wurtzite HgSe / RPA@r2SCAN / total energy with respect to the NaCl-type structure -116.8 meV/atom
wurtzite SeZn / r²SCAN / total energy with respect to the NaCl-type structure -314.6 meV/atom